Relaxed structures from a DFT study of interstitial O near the interface of SiO2 on 4H-SiC(11-20)

They can include metastable forms and reference structures, such as a clean host or a free molecule. Learned potentials proposed many of the starting structures, and made any amorphous part.

A periodic cell (C80H4O58Si106, charge -1, net moment 1 μB), relaxed in r2SCAN:
248
Lattice="10.6618 0 0 0 10.0772 0 0.455 0.5969 26.1351" pbc="T T T"
C 1.309 9.334 0.236
Si 2.952 0.108 0.442
C 8.137 2.113 0.526
C 2.835 2.048 0.562
C 6.478 9.522 0.597
Si 8.187 0.198 0.722
Si 4.605 5.165 0.74
C 4.609 7.04 0.676
C 10.107 7.238 0.712
Si 6.382 7.625 0.667
Si 1.013 2.583 0.792
Si 6.357 2.712 0.775
C 0.941 4.495 0.798
C 6.366 4.582 0.829
Si 9.941 5.355 0.798
Si 1.276 7.539 0.766
O 0.343 9.989 0.952
Si 5.457 0.145 2.144
C 3.666 9.613 2.127
Si 3.701 2.653 2.18
Si 9.012 2.762 2.166
C 3.693 4.54 2.243
C 7.294 7.12 2.224
Si 3.736 7.715 2.24
Si 9.076 7.793 2.234
C 5.472 2.035 2.258
C 0.099 2.119 2.337
C 9.033 4.647 2.284
Si 1.923 5.156 2.297
Si 7.259 5.241 2.321
C 1.996 7.039 2.344
C 8.931 9.666 2.325
Si 10.633 0.277 2.466
Si 2.792 0.165 3.715
C 2.793 2.064 3.739
C 8.12 2.104 3.744
C 6.31 9.624 3.748
Si 8.064 0.207 3.815
Si 1.019 2.721 3.832
Si 6.344 2.695 3.793
C 1.028 4.592 3.839
C 6.352 4.585 3.819
Si 4.58 5.208 3.787
Si 9.917 5.234 3.821
C 4.614 7.105 3.77
C 9.925 7.129 3.787
Si 1.046 7.734 3.809
Si 6.378 7.744 3.764
C 1.017 9.621 3.797
Si 0.123 0.184 5.343
Si 5.437 0.183 5.305
C 5.457 2.075 5.325
Si 3.683 2.694 5.298
Si 9.013 2.709 5.31
C 3.689 4.586 5.323
C 9.021 4.596 5.343
Si 7.244 5.225 5.342
C 1.922 7.119 5.345
C 7.252 7.119 5.309
Si 3.694 7.746 5.296
Si 9.022 7.755 5.326
C 3.671 9.63 5.284
C 9.002 9.643 5.326
C 0.128 2.077 5.352
Si 1.92 5.23 5.353
Si 2.798 0.185 6.839
C 2.792 2.079 6.842
C 4.582 7.119 6.839
Si 6.361 7.747 6.845
C 6.342 9.632 6.841
Si 8.119 0.177 6.861
C 8.121 2.078 6.854
Si 1.018 2.705 6.882
Si 6.345 2.701 6.864
C 1.027 4.593 6.883
C 6.354 4.591 6.874
Si 4.58 5.224 6.858
Si 9.913 5.229 6.871
C 9.915 7.122 6.859
Si 1.028 7.745 6.869
C 1.017 9.632 6.874
C 5.456 2.077 8.405
C 10.786 2.083 8.423
Si 3.68 2.7 8.382
Si 9.011 2.706 8.397
C 3.691 4.59 8.398
C 9.022 4.594 8.402
Si 1.917 5.226 8.412
Si 7.247 5.226 8.402
C 1.917 7.119 8.402
C 7.247 7.119 8.384
Si 3.692 7.744 8.379
Si 9.02 7.75 8.388
C 3.68 9.628 8.381
C 9.012 9.636 8.4
Si 5.453 10.259 8.378
Si 10.786 10.267 8.412
C 2.785 2.07 9.915
C 8.117 2.081 9.939
Si 6.342 2.702 9.945
C 6.361 4.59 9.942
Si 4.585 5.22 9.931
Si 9.916 5.226 9.93
C 4.59 7.112 9.903
C 9.921 7.121 9.927
Si 1.034 7.748 9.936
Si 6.363 7.745 9.915
C 1.011 9.636 9.948
C 6.343 9.634 9.928
Si 2.789 10.249 9.922
Si 8.123 10.263 9.932
Si 1.012 2.705 9.962
C 1.029 4.592 9.955
Si 3.667 2.694 11.442
C 7.278 7.119 11.444
Si 3.701 7.731 11.426
C 5.443 2.082 11.492
C 10.771 2.095 11.527
Si 9.002 2.706 11.473
C 3.696 4.577 11.469
C 9.034 4.594 11.468
Si 1.93 5.226 11.485
Si 7.257 5.224 11.468
C 1.927 7.118 11.468
Si 9.048 7.752 11.464
C 3.677 9.619 11.467
C 9.005 9.637 11.469
Si 5.441 10.267 11.466
Si 10.779 10.272 11.482
C 2.733 2.05 12.926
C 4.648 7.052 12.903
C 8.082 2.06 13.008
Si 6.328 2.701 13.045
C 6.377 4.585 13.028
Si 4.597 5.175 13.008
Si 9.949 5.246 12.979
C 9.951 7.128 13.013
Si 1.07 7.759 13.015
Si 6.385 7.755 12.951
C 0.998 9.635 13.024
C 6.307 9.643 12.999
Si 2.765 10.248 12.999
Si 8.084 10.237 13
Si 1.017 2.74 13.073
C 1.08 4.637 13.062
Si 3.565 2.608 14.446
Si 3.854 7.695 14.397
Si 8.971 2.744 14.452
C 9.035 4.624 14.491
Si 7.284 5.314 14.503
C 2.072 7.221 14.538
C 7.26 7.172 14.5
Si 9.019 7.717 14.535
C 3.719 9.537 14.49
C 8.988 9.572 14.486
Si 10.698 10.23 14.524
C 10.716 2.05 14.6
C 5.353 2.051 14.571
C 3.723 4.513 14.598
Si 1.99 5.341 14.607
Si 5.446 10.236 14.581
H 8.499 9.949 15.392
H 2.87 2.1 15.645
O 4.753 7.272 15.736
O 0.959 5.07 15.84
O 3.063 9.486 15.825
O 6.193 9.479 15.844
O 5.471 2.706 15.889
O 6.432 5.022 15.87
Si 10.012 5.325 15.926
O 9.695 6.936 15.867
O 0.562 9.482 15.882
O 0.335 2.441 16.012
O 8.445 2.354 15.977
Si 4.985 4.296 15.992
Si 6.289 7.831 15.958
Si 1.784 8.42 15.963
Si 9.679 2.814 16.954
O 9.601 4.434 17.235
O 1.659 7.609 17.347
O 4.346 4.614 17.43
O 6.941 7.488 17.408
O 9.672 2.06 18.35
Si 1.727 7.779 18.944
Si 7.164 8.121 18.888
Si 4.544 4.251 18.982
O 8.603 8.881 18.951
O 5.853 9.047 19.14
O 3.308 8.006 19.226
O 4.006 2.774 19.27
O 6.112 4.292 19.348
O 0.629 8.904 19.358
O 3.692 10.4 19.64
O 1.383 6.452 19.814
Si 9.306 2.085 19.919
O 3.722 5.278 19.891
Si 4.407 8.998 19.86
Si 9.825 9.186 19.994
O 7.208 7.046 20.082
Si 3.301 1.727 20.248
O 1.711 1.988 20.25
O 7.749 2.407 20.154
O 9.692 0.636 20.472
Si 6.875 3.668 20.635
O 10.154 3.18 20.743
Si 2.444 5.688 20.782
Si 0.981 2.966 21.311
O 7.769 4.838 21.282
O 1.716 4.398 21.398
O 9.687 8.35 21.36
O 4.619 8.611 21.414
Si 7.152 6.307 21.517
O 5.805 3.255 21.749
O 3.731 1.776 21.8
O 5.612 6.244 22.014
O 2.996 6.608 21.999
Si 4.427 7.296 22.343
Si 5.012 2.209 22.669
O 7.992 7.013 22.692
O 1.026 2.304 22.792
Si 8.934 8.317 22.788
O 5.941 0.943 22.97
O 8.027 9.606 23.104
Si 7.241 0.693 23.902
O 8.138 2.048 23.899
O 4.549 7.739 23.881
O 10.037 8.146 23.946
O 4.539 2.883 24.043
O 10.067 3.816 24.027
Si 0.883 3.172 24.151
O 2.256 4.052 24.312
O 7.617 4.567 24.436
Si 8.684 3.319 24.748
Si 3.647 3.671 25.125
O 1.175 9.689 25.07
Si 4.084 8.221 25.342
Si 10.372 8.932 25.312
O 4.1 9.863 25.38
O 6.573 10.507 25.366
O 4.364 5.073 25.542
Si 7.788 5.787 25.522
O 7.477 7.409 25.467
O 9.295 10.128 25.541
O 0.777 2.479 25.603
O 2.62 7.526 25.645
H 6.043 2.882 25.74
O 9.397 5.638 25.7
H 1.927 5.47 26.058

A periodic cell (C80H4O58Si106, charge -2), relaxed in r2SCAN:
248
Lattice="10.6618 0 0 0 10.0772 0 0.455 0.5969 26.1351" pbc="T T T"
Si 4.807 5.329 0.168
C 8.129 2.122 0.544
Si 2.781 0.176 0.647
C 2.801 2.069 0.606
C 4.603 7.17 0.609
Si 8.13 0.242 0.734
Si 9.849 5.338 0.709
Si 6.425 7.691 0.682
C 6.43 9.58 0.663
Si 1.005 2.641 0.773
Si 6.35 2.776 0.771
C 0.887 4.529 0.754
C 6.396 4.601 0.828
C 10.053 7.209 0.753
C 1.07 9.506 0.772
Si 1.178 7.662 0.887
Si 9.018 2.751 2.137
Si 0.121 0.176 2.231
Si 5.439 0.188 2.167
Si 3.705 2.746 2.169
C 3.677 4.574 2.234
Si 1.944 5.154 2.249
Si 3.744 7.697 2.215
Si 9.045 7.765 2.239
C 3.674 9.62 2.203
C 9.016 9.66 2.247
C 0.114 2.061 2.275
C 5.461 2.065 2.262
C 9.017 4.634 2.262
Si 7.234 5.236 2.292
C 7.272 7.129 2.279
C 1.995 7.035 2.367
Si 2.804 0.179 3.741
C 2.797 2.064 3.745
C 8.13 2.098 3.732
Si 4.556 5.196 3.719
C 6.352 9.633 3.741
Si 8.122 0.206 3.759
Si 1.021 2.695 3.787
Si 6.345 2.707 3.774
C 1.009 4.573 3.811
C 6.343 4.588 3.824
Si 9.912 5.219 3.782
C 4.613 7.107 3.776
C 9.925 7.122 3.795
Si 1.048 7.719 3.808
Si 6.375 7.743 3.777
C 1.031 9.613 3.774
Si 0.135 0.176 5.302
Si 5.462 0.181 5.282
C 0.127 2.067 5.332
C 5.461 2.072 5.325
Si 3.682 2.699 5.279
Si 9.015 2.705 5.284
C 3.69 4.585 5.324
C 9.014 4.591 5.331
Si 1.917 5.206 5.317
Si 7.233 5.218 5.325
C 7.254 7.116 5.333
Si 3.703 7.727 5.292
Si 9.026 7.74 5.311
C 3.69 9.618 5.301
C 9.014 9.632 5.31
C 1.925 7.104 5.352
Si 2.8 0.175 6.83
Si 8.127 0.181 6.837
C 2.795 2.069 6.842
C 8.125 2.075 6.846
Si 6.347 2.697 6.849
Si 4.576 5.211 6.842
Si 9.909 5.215 6.849
C 4.586 7.108 6.849
Si 6.36 7.736 6.845
C 6.351 9.625 6.844
Si 1.018 2.694 6.855
C 1.022 4.582 6.874
C 6.352 4.585 6.877
C 9.916 7.113 6.863
Si 1.032 7.732 6.86
C 1.021 9.622 6.858
C 5.458 2.07 8.404
C 10.788 2.072 8.414
Si 3.679 2.692 8.371
Si 9.012 2.697 8.381
C 3.69 4.581 8.4
C 9.021 4.585 8.398
Si 1.915 5.212 8.396
Si 7.244 5.215 8.393
C 1.92 7.109 8.407
C 7.251 7.111 8.395
Si 3.696 7.73 8.371
Si 9.026 7.735 8.385
C 3.684 9.619 8.386
C 9.014 9.625 8.39
Si 5.461 10.253 8.376
Si 10.792 10.255 8.387
C 2.787 2.063 9.915
C 8.119 2.071 9.934
Si 1.013 2.695 9.949
Si 6.342 2.693 9.938
C 6.359 4.581 9.945
Si 4.582 5.208 9.926
Si 9.915 5.214 9.921
C 4.591 7.103 9.911
C 9.922 7.109 9.931
Si 1.033 7.734 9.931
Si 6.366 7.733 9.917
C 1.012 9.626 9.941
C 6.345 9.623 9.93
Si 2.792 10.247 9.917
Si 8.123 10.252 9.918
C 1.029 4.582 9.951
Si 3.666 2.683 11.44
Si 3.704 7.716 11.433
C 5.443 2.071 11.493
C 10.772 2.085 11.523
Si 9.001 2.696 11.465
C 3.696 4.566 11.473
C 9.034 4.584 11.465
Si 1.929 5.213 11.48
Si 7.255 5.211 11.467
C 1.929 7.108 11.471
C 7.279 7.109 11.455
Si 9.05 7.739 11.462
C 3.677 9.607 11.468
C 9.006 9.627 11.465
Si 5.442 10.255 11.461
Si 10.782 10.262 11.478
C 2.734 2.038 12.928
C 4.648 7.04 12.914
C 8.082 2.051 13.005
Si 6.328 2.691 13.045
C 6.377 4.574 13.03
Si 4.596 5.162 13.012
Si 9.949 5.234 12.975
C 9.953 7.117 13.014
Si 1.073 7.746 13.018
Si 6.383 7.742 12.961
C 0.997 9.623 13.021
C 6.303 9.633 13.001
Si 2.764 10.235 12.999
Si 8.083 10.231 12.994
Si 1.016 2.728 13.07
C 1.08 4.625 13.06
Si 3.566 2.597 14.45
Si 3.857 7.681 14.412
Si 8.971 2.735 14.45
C 9.035 4.614 14.488
Si 7.284 5.303 14.505
C 2.073 7.208 14.544
C 7.261 7.163 14.511
Si 9.02 7.704 14.535
C 3.717 9.523 14.497
C 8.986 9.56 14.478
Si 10.696 10.22 14.52
C 5.354 2.041 14.578
C 10.715 2.039 14.6
C 3.724 4.5 14.604
Si 1.99 5.327 14.608
Si 5.447 10.221 14.592
H 8.495 9.936 15.384
H 2.87 2.084 15.646
O 4.76 7.264 15.749
O 0.958 5.053 15.837
O 3.057 9.472 15.827
O 6.198 9.466 15.85
O 5.468 2.693 15.894
O 6.435 5.005 15.87
Si 10.012 5.313 15.925
O 9.7 6.924 15.862
O 0.559 9.47 15.874
O 8.439 2.345 15.972
O 0.326 2.427 16.014
Si 4.986 4.285 16.007
Si 6.299 7.817 15.988
Si 1.776 8.402 15.976
Si 9.668 2.803 16.961
O 9.593 4.426 17.229
O 4.358 4.617 17.442
O 6.958 7.475 17.433
O 1.622 7.593 17.353
O 9.648 2.063 18.357
Si 7.175 8.111 18.931
Si 4.559 4.282 19.009
Si 1.715 7.774 18.959
O 8.608 8.885 18.972
O 5.852 9.03 19.123
O 3.294 8.041 19.177
O 3.995 2.821 19.299
O 6.129 4.309 19.358
O 0.616 8.895 19.373
O 3.728 10.445 19.555
O 1.4 6.445 19.834
Si 4.395 9.026 19.825
Si 9.311 2.109 19.941
O 3.753 5.335 19.898
Si 9.821 9.194 20.033
O 1.726 1.965 20.247
O 7.764 2.453 20.188
O 7.241 7.078 20.155
Si 3.32 1.729 20.254
O 9.691 0.654 20.477
O 10.192 3.2 20.728
Si 6.863 3.697 20.677
Si 2.469 5.689 20.813
Si 1.007 2.94 21.325
O 7.723 4.872 21.342
O 1.774 4.362 21.397
O 9.695 8.381 21.405
O 4.552 8.679 21.379
Si 7.159 6.357 21.618
O 5.766 3.252 21.742
O 3.753 1.731 21.803
O 2.998 6.629 22.014
O 5.614 6.411 22.073
Si 4.383 7.413 22.387
Si 5.014 2.198 22.702
O 1.013 2.209 22.77
O 8.102 6.981 22.768
Si 8.981 8.336 22.864
O 5.956 0.946 23.002
O 7.974 9.553 23.139
O 4.309 8.054 23.842
Si 7.231 0.657 23.97
O 8.177 1.964 23.965
O 10.088 3.72 24.024
O 10.155 8.297 23.97
O 4.538 2.885 24.059
Si 0.862 3.035 24.168
O 2.212 3.916 24.288
O 7.656 4.446 24.402
Si 8.701 3.286 24.778
O 6.049 6.197 24.829
Si 3.594 3.619 25.141
Si 7.609 5.861 25.351
Si 3.982 8.437 25.371
Si 10.264 8.956 25.445
O 6.48 10.474 25.409
O 3.843 10.074 25.469
O 9.152 10.134 25.548
O 4.041 5.078 25.594
O 9.319 5.644 25.605
O 0.948 9.93 25.55
O 0.758 2.399 25.657
O 7.815 7.616 25.657
O 2.51 7.781 25.712
H 6.024 2.89 25.764
H 1.888 5.501 26.022

A periodic cell (C80H4O58Si106, charge -2), relaxed in r2SCAN:
248
Lattice="10.6618 0 0 0 10.0772 0 0.455 0.5969 26.1351" pbc="T T T"
C 8.152 2.101 0.52
C 2.834 2.028 0.61
C 6.543 9.503 0.571
Si 2.867 0.112 0.669
Si 8.27 0.166 0.651
Si 4.604 5.183 0.729
C 4.588 7.074 0.655
Si 6.387 7.616 0.66
Si 1.13 7.812 0.731
Si 1.032 2.58 0.777
Si 6.375 2.706 0.782
C 0.946 4.492 0.768
C 6.364 4.578 0.829
Si 9.956 5.373 0.82
C 10.063 7.22 0.752
O 1.378 9.48 0.859
Si 5.547 0.141 2.168
Si 3.723 2.662 2.199
Si 9.036 2.753 2.154
C 3.698 4.558 2.241
Si 1.921 5.206 2.249
C 7.286 7.104 2.229
Si 3.728 7.718 2.239
Si 9.078 7.757 2.212
C 3.775 9.619 2.2
C 9.014 9.606 2.2
C 5.497 2.034 2.263
C 0.143 2.093 2.288
C 9.044 4.626 2.295
Si 7.27 5.227 2.321
C 1.969 7.093 2.268
Si 10.538 0.348 2.808
C 8.152 2.102 3.734
Si 2.86 0.151 3.752
Si 8.258 0.208 3.784
C 2.824 2.06 3.752
Si 1.047 2.728 3.812
Si 6.377 2.685 3.79
C 1.052 4.604 3.816
C 6.361 4.575 3.824
Si 4.593 5.209 3.784
Si 9.932 5.236 3.819
C 4.623 7.105 3.775
C 9.938 7.13 3.801
Si 1.078 7.719 3.79
Si 6.402 7.749 3.765
C 1.143 9.564 3.832
C 6.415 9.627 3.751
Si 0.094 0.206 5.236
Si 5.502 0.168 5.289
C 0.161 2.098 5.349
C 5.488 2.065 5.328
Si 3.71 2.684 5.299
Si 9.044 2.703 5.296
C 3.709 4.577 5.328
Si 1.939 5.223 5.344
Si 7.26 5.215 5.339
C 1.946 7.104 5.348
C 7.264 7.101 5.318
Si 3.715 7.739 5.303
Si 9.039 7.736 5.336
C 3.73 9.624 5.316
C 9.038 4.591 5.35
C 9.006 9.589 5.378
Si 2.802 0.172 6.836
C 2.817 2.071 6.847
Si 6.378 7.738 6.843
Si 8.14 0.159 6.868
C 8.146 2.064 6.854
Si 1.041 2.702 6.875
Si 6.373 2.688 6.859
C 1.048 4.589 6.888
C 6.372 4.579 6.88
Si 4.598 5.215 6.856
Si 9.934 5.219 6.871
C 4.602 7.108 6.852
C 9.938 7.106 6.875
Si 1.044 7.756 6.859
C 1.026 9.637 6.863
C 6.362 9.623 6.859
C 5.475 2.07 8.409
C 10.804 2.075 8.423
Si 3.697 2.691 8.378
Si 9.03 2.693 8.389
C 3.707 4.582 8.403
C 9.038 4.583 8.409
Si 1.932 5.224 8.407
Si 7.264 5.216 8.399
C 1.934 7.116 8.408
C 7.267 7.111 8.393
Si 3.708 7.737 8.376
Si 9.044 7.742 8.389
C 3.695 9.623 8.393
C 9.033 9.628 8.418
Si 0.149 10.254 8.392
Si 5.469 10.251 8.381
C 2.8 2.065 9.918
C 8.133 2.073 9.943
Si 6.358 2.693 9.943
C 6.374 4.583 9.948
Si 4.598 5.212 9.929
Si 9.93 5.218 9.93
C 4.604 7.106 9.912
C 9.936 7.112 9.94
Si 1.046 7.742 9.934
Si 6.38 7.737 9.915
C 6.359 9.626 9.935
Si 2.8 10.247 9.921
Si 8.139 10.254 9.932
Si 1.026 2.697 9.955
C 1.043 4.586 9.958
C 1.024 9.631 9.956
Si 3.678 2.686 11.441
Si 3.714 7.722 11.431
C 5.455 2.074 11.496
C 10.783 2.088 11.53
Si 9.013 2.698 11.473
C 3.707 4.569 11.474
C 9.046 4.587 11.474
Si 1.94 5.218 11.485
Si 7.268 5.215 11.471
C 1.94 7.112 11.475
C 7.291 7.112 11.453
Si 9.062 7.744 11.467
C 3.688 9.611 11.472
C 9.016 9.629 11.48
Si 5.454 10.258 11.461
Si 10.793 10.265 11.483
C 2.743 2.043 12.929
C 4.657 7.044 12.911
C 8.092 2.054 13.015
Si 6.338 2.695 13.047
C 6.387 4.578 13.034
Si 4.605 5.167 13.011
Si 9.957 5.238 12.983
C 9.962 7.12 13.022
Si 6.393 7.746 12.955
Si 1.08 7.752 13.019
C 1.006 9.628 13.03
C 6.314 9.637 13.002
Si 2.771 10.24 12.998
Si 8.093 10.233 13.003
Si 1.025 2.732 13.074
C 1.089 4.63 13.066
Si 3.573 2.603 14.448
Si 3.859 7.689 14.401
Si 8.98 2.738 14.459
C 9.041 4.617 14.498
Si 7.289 5.306 14.509
C 2.079 7.214 14.546
C 7.268 7.166 14.506
Si 9.028 7.708 14.541
C 3.725 9.53 14.492
C 8.994 9.564 14.49
Si 10.704 10.225 14.525
C 5.36 2.048 14.577
C 10.725 2.044 14.605
C 3.73 4.506 14.601
Si 1.996 5.333 14.61
Si 5.452 10.23 14.584
H 8.506 9.939 15.397
H 2.879 2.094 15.647
O 4.758 7.269 15.74
O 0.966 5.061 15.843
O 3.066 9.485 15.823
O 6.2 9.475 15.843
O 5.476 2.701 15.895
O 6.435 5.015 15.875
Si 10.019 5.315 15.933
O 9.701 6.926 15.874
O 0.567 9.48 15.884
O 8.454 2.345 15.984
O 0.342 2.429 16.021
Si 4.986 4.292 16.001
Si 6.294 7.827 15.961
Si 1.787 8.416 15.97
Si 9.686 2.801 16.968
O 9.61 4.424 17.241
O 4.333 4.619 17.43
O 6.939 7.485 17.407
O 1.643 7.616 17.355
O 9.673 2.051 18.364
Si 7.111 8.107 18.902
Si 4.508 4.274 18.993
Si 1.686 7.791 18.958
O 8.555 8.844 19.012
O 5.809 9.053 19.108
O 3.257 8.048 19.243
O 3.918 2.821 19.285
O 6.079 4.266 19.342
O 0.57 8.894 19.366
O 3.703 10.439 19.631
O 1.355 6.449 19.806
Si 9.294 2.076 19.936
O 3.717 5.338 19.888
Si 4.379 9.02 19.865
O 7.738 2.419 20.146
O 7.066 7.006 20.063
Si 9.783 9.159 20.052
Si 3.263 1.74 20.266
O 1.67 1.969 20.26
O 9.646 0.621 20.49
Si 6.844 3.66 20.639
O 10.134 3.18 20.755
Si 2.426 5.712 20.788
Si 0.966 2.972 21.32
O 7.693 4.854 21.295
O 1.723 4.395 21.372
O 9.666 8.309 21.406
O 4.609 8.625 21.408
Si 7.029 6.308 21.523
O 5.776 3.225 21.739
O 3.698 1.789 21.813
O 2.931 6.654 22.007
O 5.499 6.241 22.051
Si 4.357 7.349 22.381
Si 4.99 2.189 22.682
O 7.842 7.065 22.659
O 1.028 2.317 22.79
Si 8.88 8.285 22.831
O 5.917 0.918 22.962
O 8.042 9.633 23.095
O 2.021 9.524 23.27
C 0.919 9.686 23.637
Si 7.226 0.69 23.895
O 8.088 2.064 23.909
O 4.489 7.847 23.902
O 4.553 2.872 24.058
O 10.087 3.766 24.091
O 9.807 7.906 24.07
Si 0.889 3.101 24.195
O 2.256 3.987 24.356
O 7.634 4.572 24.435
Si 8.676 3.309 24.776
Si 3.659 3.628 25.161
Si 10.497 8.919 25.182
O 6.554 10.449 25.348
Si 4.021 8.348 25.368
Si 7.801 5.784 25.532
O 7.439 7.385 25.46
O 3.94 9.99 25.503
O 9.471 10.198 25.484
O 0.828 2.342 25.626
O 4.345 5.054 25.555
O 9.397 5.612 25.74
O 2.526 7.775 25.654
H 6.055 2.865 25.753
H 1.909 5.507 26.032

A periodic cell (C80H4O58Si106), relaxed in r2SCAN:
248
Lattice="10.6618 0 0 0 10.0772 0 0.455 0.5969 26.1351" pbc="T T T"
C 8.136 2.111 0.505
Si 2.889 0.171 0.644
C 2.844 2.1 0.581
C 6.484 9.524 0.616
Si 8.195 0.198 0.683
Si 4.609 5.201 0.727
C 4.598 7.088 0.663
C 10.063 7.219 0.717
Si 6.381 7.632 0.678
Si 1.056 2.707 0.812
Si 6.364 2.724 0.767
C 0.985 4.582 0.819
C 6.37 4.597 0.83
Si 9.955 5.348 0.81
Si 1.18 7.711 0.84
C 1.162 9.588 0.777
Si 9.05 2.736 2.135
Si 0.172 0.198 2.248
Si 5.512 0.166 2.172
Si 3.727 2.693 2.188
C 3.714 4.582 2.249
C 7.304 7.12 2.233
Si 3.753 7.739 2.248
Si 9.078 7.787 2.228
C 3.748 9.638 2.21
C 9.062 9.674 2.229
C 0.156 2.08 2.282
C 5.493 2.054 2.261
C 9.058 4.628 2.287
Si 1.948 5.221 2.304
Si 7.281 5.233 2.319
C 1.995 7.104 2.356
C 2.827 2.082 3.744
C 8.164 2.102 3.723
C 6.403 9.631 3.736
Si 2.845 0.189 3.754
Si 8.168 0.21 3.76
Si 1.046 2.708 3.809
Si 6.382 2.699 3.787
C 1.053 4.593 3.828
C 6.379 4.588 3.823
Si 4.61 5.219 3.791
Si 9.942 5.232 3.818
C 4.638 7.118 3.778
C 9.947 7.135 3.781
Si 6.41 7.748 3.772
Si 1.065 7.75 3.829
C 1.068 9.636 3.78
Si 0.167 0.192 5.32
Si 5.499 0.185 5.291
C 0.158 2.083 5.336
C 5.493 2.077 5.32
Si 3.715 2.703 5.299
Si 9.045 2.712 5.297
C 3.716 4.593 5.325
C 9.047 4.599 5.34
Si 7.271 5.225 5.345
C 7.282 7.122 5.317
Si 3.729 7.744 5.313
Si 9.053 7.753 5.318
C 3.723 9.632 5.299
C 9.049 9.644 5.305
Si 1.943 5.226 5.351
C 1.951 7.121 5.353
Si 2.827 0.186 6.843
Si 8.156 0.19 6.845
C 2.822 2.08 6.838
C 8.152 2.084 6.842
C 4.611 7.118 6.848
C 6.38 9.633 6.838
Si 1.044 2.706 6.873
Si 6.375 2.704 6.861
C 1.049 4.594 6.881
C 6.379 4.593 6.874
Si 4.605 5.223 6.863
Si 9.936 5.227 6.872
C 9.94 7.124 6.858
Si 1.055 7.747 6.875
Si 6.386 7.745 6.85
C 1.049 9.635 6.859
C 0.149 2.083 8.413
C 5.482 2.08 8.399
Si 3.704 2.702 8.382
Si 9.035 2.707 8.393
C 3.712 4.591 8.398
C 9.043 4.595 8.401
Si 1.937 5.224 8.415
Si 7.268 5.225 8.406
C 1.941 7.12 8.407
C 7.272 7.12 8.387
Si 3.717 7.742 8.382
Si 9.047 7.747 8.394
C 3.708 9.63 8.383
C 9.037 9.635 8.387
Si 0.152 10.266 8.399
Si 5.484 10.262 8.383
C 2.806 2.074 9.909
C 8.139 2.081 9.932
Si 6.363 2.703 9.946
C 6.378 4.591 9.943
Si 4.602 5.219 9.935
Si 9.934 5.224 9.934
C 4.609 7.113 9.906
C 9.94 7.12 9.929
Si 1.049 7.746 9.94
Si 6.384 7.743 9.92
C 1.031 9.637 9.94
C 6.365 9.633 9.924
Si 2.81 10.258 9.923
Si 8.142 10.263 9.925
Si 1.032 2.705 9.96
C 1.047 4.593 9.953
Si 3.683 2.694 11.443
C 7.293 7.118 11.448
Si 3.717 7.728 11.434
C 5.46 2.081 11.489
C 10.787 2.095 11.521
Si 9.018 2.706 11.474
C 3.71 4.576 11.469
C 9.048 4.594 11.467
Si 1.943 5.224 11.489
Si 7.271 5.221 11.476
C 1.942 7.119 11.469
Si 9.063 7.75 11.468
C 3.692 9.618 11.462
C 9.021 9.636 11.463
Si 5.457 10.266 11.462
Si 10.796 10.273 11.483
C 2.746 2.049 12.921
C 4.658 7.049 12.903
C 8.098 2.061 13.008
Si 6.343 2.702 13.049
C 6.388 4.584 13.03
Si 4.607 5.172 13.014
Si 9.957 5.244 12.986
C 9.961 7.126 13.015
Si 1.079 7.757 13.019
Si 6.393 7.752 12.956
C 1.007 9.633 13.019
C 6.316 9.643 12.994
Si 2.773 10.247 12.996
Si 8.094 10.241 12.997
Si 1.029 2.739 13.074
C 1.089 4.635 13.06
Si 3.575 2.606 14.447
Si 3.855 7.693 14.395
Si 8.983 2.743 14.463
C 9.04 4.622 14.496
Si 7.287 5.31 14.514
C 2.077 7.218 14.537
C 7.266 7.17 14.502
Si 9.025 7.714 14.541
C 3.724 9.534 14.487
C 8.995 9.57 14.479
Si 10.704 10.232 14.522
C 5.363 2.052 14.574
C 10.73 2.05 14.601
C 3.729 4.51 14.596
Si 1.997 5.338 14.61
Si 5.453 10.235 14.585
H 8.502 9.949 15.382
H 2.876 2.091 15.639
O 4.749 7.267 15.729
O 0.966 5.067 15.839
O 3.065 9.486 15.815
O 6.199 9.473 15.838
O 5.472 2.703 15.891
O 6.426 5.019 15.875
Si 10.02 5.322 15.934
O 9.7 6.933 15.869
O 0.566 9.483 15.875
O 8.464 2.346 15.987
O 0.351 2.437 16.012
Si 4.979 4.294 16.004
Si 6.283 7.824 15.956
Si 1.785 8.418 15.965
Si 9.7 2.806 16.968
O 9.613 4.428 17.239
O 1.632 7.607 17.341
O 4.305 4.607 17.427
O 6.903 7.466 17.405
O 9.711 2.063 18.369
Si 1.655 7.753 18.945
Si 7.063 8.094 18.893
Si 4.466 4.244 18.988
O 8.512 8.822 18.996
O 5.765 9.046 19.107
O 3.895 2.78 19.275
O 6.037 4.256 19.339
O 3.226 7.993 19.254
O 0.539 8.857 19.36
O 3.623 10.396 19.635
O 1.309 6.409 19.789
Si 9.285 2.062 19.928
O 3.664 5.28 19.908
Si 4.334 8.992 19.857
Si 9.746 9.141 20.015
O 7.726 2.411 20.101
O 7.005 7.003 20.067
Si 3.229 1.713 20.261
O 1.637 1.953 20.296
O 9.616 0.597 20.472
Si 6.824 3.636 20.61
O 10.096 3.134 20.817
Si 2.37 5.681 20.786
O 7.65 4.838 21.29
Si 0.935 2.944 21.362
O 1.664 4.383 21.418
O 9.611 8.304 21.387
O 4.566 8.609 21.411
Si 6.959 6.277 21.506
O 5.778 3.173 21.724
O 3.675 1.752 21.812
O 2.868 6.647 21.999
O 5.437 6.208 22.063
Si 4.3 7.326 22.366
Si 4.962 2.176 22.669
O 7.758 7.046 22.659
Si 8.793 8.258 22.772
O 1.03 2.304 22.857
O 5.865 0.897 23.009
O 8.006 9.615 23.126
Si 7.183 0.679 23.914
O 8.066 2.043 23.919
O 4.4 7.848 23.894
O 4.53 2.905 24.032
O 10.018 3.817 23.958
O 9.787 7.879 23.982
Si 0.853 3.232 24.171
O 2.249 4.08 24.335
O 7.599 4.587 24.434
Si 8.657 3.325 24.719
O 0.951 9.391 24.707
Si 3.655 3.692 25.119
Si 10.185 8.75 25.265
Si 4.008 8.337 25.378
O 6.521 10.467 25.389
O 4.358 5.106 25.538
Si 7.8 5.79 25.527
O 7.492 7.415 25.494
O 3.919 9.977 25.498
O 9.269 10.065 25.528
O 1.151 10.561 25.569
O 0.669 2.708 25.69
H 6.035 2.893 25.743
O 9.408 5.602 25.72
O 2.547 7.705 25.747
H 1.956 5.564 26.073
